Simulation summary

We ran SevenNet-0+D3(BJ) (machine-learned potential) on the MgSnN2 (11-20) surface (space group P3m1, #156) (5.2 Å thick layer) and found that its surface energy γ is 1.53 J m-2.
We ran PBE on TiVO4 (space group Cmcm, #63) and found that its E_f is -2.62 eV per atom.
We ran r2SCAN on a neutral B vacancy (site 1 of 2) in Ta3V3B4 (space group P2/m) (30-atom cell, from the pure elements) and found that its energy of formation is 3.17 eV.
We ran LDA on HfSi2N4 (space group R3m, #160) and found that its maximum zone-centre phonon frequency ω_max of the modelled cell is 971.0 cm-1.